[DFT-r2SCAN] (11-20) LaPd5 surface (No. 191): workfunction = 4.24 eV
[r2SCAN+rVV10] (0001) Th5Tc3 surface (No. 193): workfunction = 2.92 eV
[r2SCAN+rVV10] (100) ZrTaC2 surface (No. 141): workfunction = 3.32 eV
[r2SCAN+rVV10] (100) Sr4Nb5O15 surface (No. 12): workfunction = 2.93 eV